Simulation summary

Li2HfF6 (P312) / LDA (remark: doubtful: it includes the strain energy of another functional's geometry) / E_form: -3.6 eV per atom
ZrTaGeSn (P3m1) / PBEsol / E_form: -0.3 eV per atom
Co2Ni2Cu3 (Imm2) / r2SCAN / E_form: 0.1 eV per atom
Y2Si2Se7 (C2/m) / MACE-MPA-0 (machine-learned potential) / E_form: -0.9 eV per atom